Calculated properties

At the HSE06 ΔSCF on r²SCAN geometries level, interstitial C next to interstitial O in diamond cubic Si (space group Fd-3m) (charge 0, atom: Si with 1 C at 1.76 Å, 1 O at 1.86 Å and 3 Si at 2.31 to 2.54 Å, 1.8 Å from the defect) (remark: such values missed their lab check; one k-point can split like atoms by about 0.3 eV; the frozen core may make Si's shifts 10 to 20% too large) shows an E_B(Si 2p) − E_B(Si 2p, perfect crystal) of 0.88 eV.